According to WC, substitutional Sc on the Zr site (Sc_Zr) in NbZrSi₂ (Pmc2₁) (12.5% Sc substitution) has a density of states N(E) averaged over approximately E_F ± 0.4 eV of 0.470 states/eV per atom.
At the revPBE level, Ni₂Co₂Fe₃Al (I4mm) shows a density of states N(E) averaged over approximately E_F ± 0.4 eV of 0.905 states/eV per atom, a spin polarisation near the Fermi level of -60.78 % and a max. atomic spin moment m_s of 2.853 μ_B.
According to optB88-vdW, a neutral vacancy on the Te sublattice (V_Te) (site 3 of 4) in Mo₂TiWTe₈ (Cm) (24-atom host supercell) has a density of states N(E) averaged over approximately E_F ± 0.4 eV of 0.561 states/eV per atom.
At the PBE+D3(BJ) level, a neutral S vacancy (site 7 of 8) in MoReSn2S8 (P3m1) (36-atom cell) shows a density of states N(E) averaged over approximately E_F ± 0.4 eV of 0.326 states/eV per atom.
At the DFT (LDA) level, WIn (Pm3̄m) shows a density of states N(E) averaged over approximately E_F ± 0.4 eV of 0.850 states/eV per atom, an isotropically averaged Drude plasma energy of 6.677 eV, a ⟨ρλ⟩ (orientational average) of 7.262 10⁻¹⁶ Ω m² and a mixing energy relative to W and In in the Im3̄m structure of 863.5 meV per atom.
At the DFT-PBEsol level, Hf substituting for Ti in TiAg3 (Pm-3m) (12.5% Hf) shows a density of states N(E) averaged over approximately E_F ± 0.4 eV of 1.143 states/eV per atom, a spin polarisation near the Fermi level of 41.40 %, a M_tot per cell of 15.23 μ_B and a max. atomic spin moment m_s of 1.309 μ_B.
According to PBE+D3(BJ), substitutional Bi on the S site (Bi_S) (next to 3 Nb) in SnNbS₂Se₂ (P3m1) (1 of 8 replaced) has a density of states N(E) averaged over approximately E_F ± 0.4 eV of 0.367 states/eV per atom.
According to DFT-PBE, substitutional Ga on the Ge site (Ga_Ge) (3-fold site) in GeSiCSn (R3m) (1 of 8 replaced) has a density of states N(E) averaged over approximately E_F ± 0.4 eV of 0.239 states/eV per atom.